r2SCAN meta-GGA predicts that iridium [No. 225] ((111)[112̄] shear test under a steady hydrostatic tensile preload of 2 GPa, otherwise free to deform, stress and strain zeroed after preloading) (remark: past the first instability in r2SCAN) has a minimum Ir–Ir distance at maximum stress among atoms that are neighbors in the unstrained crystal of 2.68 Å and a length of the longest original Ir–Ir bond at the stress maximum of 2.95 Å.